First-principles data

[HSE06] HfO2 (Pca21), W on Hf's site, in its lowest form at each charge (remark: not checked against measurements): E_f(strained) − E_f(unstrained) for q = +2 at EF = E_VBM, hydrostatic ΔV/V0 = -1.5% = -89 meV, E_f(strained) − E_f(unstrained) for q = +2 at EF = E_VBM, hydrostatic ΔV/V0 = +1.5% = 58 meV, change in defect formation energy at -2% biaxial strain in the (001) plane for charge state +2, with the Fermi level at the VBM = -116 meV, ΔEf (q = +2, EF = E_VBM) at -1% strain under uniaxial stress along [100] = 40 meV, ΔEf (q = +2, EF = E_VBM) at +1% strain under uniaxial stress along [100] = -55 meV
[HSE06] diamond cubic Si (Fd-3m), interstitial Mg, in its lowest form at each charge: E_f(strained) − E_f(unstrained) for q = +1 at EF = E_VBM, hydrostatic ΔV/V0 = -1.5% = 114 meV, E_f(strained) − E_f(unstrained) for q = +1 at EF = E_VBM, hydrostatic ΔV/V0 = +1.5% = -111 meV, change in defect formation energy at -2% biaxial strain in the (001) plane for charge state +1, with the Fermi level at the VBM = 232 meV, change in defect formation energy at +2% biaxial strain in the (001) plane for charge state +1, with the Fermi level at the VBM = -103 meV, ΔEf (q = +1, EF = E_VBM) at -1% strain under uniaxial stress along [110] = 108 meV, ΔEf (q = +1, EF = E_VBM) at +1% strain under uniaxial stress along [110] = -32 meV
[HSE06] 4H-SiC (P63mc), O on C's site next to interstitial H, in its lowest form at each charge (remark: the pair may not be bound; not checked against measurements): E_f(strained) − E_f(unstrained) for q = +3 at EF = E_VBM, hydrostatic ΔV/V0 = -1.5% = 28 meV, E_f(strained) − E_f(unstrained) for q = +3 at EF = E_VBM, hydrostatic ΔV/V0 = +1.5% = -29 meV, change in defect formation energy at -2% biaxial strain in the (001) plane for charge state +3, with the Fermi level at the VBM = 253 meV, change in defect formation energy at -1% strain under uniaxial stress along [100] for charge state +3, most favorable orientation, Fermi level at the VBM = 184 meV, change in defect formation energy at +1% strain under uniaxial stress along [100] for charge state +3, most favorable orientation, Fermi level at the VBM = 62 meV